DFT results

formula  symmetry  method  remark  magnetic moment [Bohr magnetons per atom]
kyawthuite (BiSbO<sub>4</sub>)  -  HSE06  -  0.00
tetragonal Ba1 Na2 S4 Sn1  I-42m, tetragonal  vdW-DF-cx  -  0.00
tetragonal O6 Sb1 Sn1 Y1  P4<sub>2</sub>nm, tetragonal  HSE06  -  0.00
BeGaBO4  I-4  HSE06  -  0.00
tetragonal Cr1 La1 S4 Sr1  I4mm, tetragonal  r2SCAN+rVV10  -  0.00
hexagonal Si3 Th2 Zn1  P-6m2, hexagonal  r2SCAN  -  0.00
hexagonal Na1 Pd3 Tl6  P6/mmm, hexagonal  r2SCAN  -  0.00
tetragonal Al2 Ba1 Zn2  I4/mmm, tetragonal  r2SCAN  -  0.00
orthorhombic As1 Cd1 Na1  Pca2<sub>1</sub>, orthorhombic  r2SCAN  -  0.00
triclinic Li7 Mo2 Ni1 O10  P-1, triclinic  r2SCAN  the magnetic order is undecided  0.05
BaRhGe  P4/nmm  optB88-vdW  -  0.00
Cs2Pt3Te2Se2  R3m  PBE  -  0.00
orthorhombic Cl1 Hg1 I1  Cmc2<sub>1</sub>, orthorhombic  r2SCAN+rVV10  -  0.00
orthorhombic Cd1 Cl1 N1 O3  Pna2<sub>1</sub>, orthorhombic  r2SCAN+rVV10  -  0.00
monoclinic K1 O3 Rb1 Si1  P2<sub>1</sub>, monoclinic  r2SCAN  -  0.00
triclinic H1 Nb1 O4 Rb2  P1, triclinic  r2SCAN  -  0.00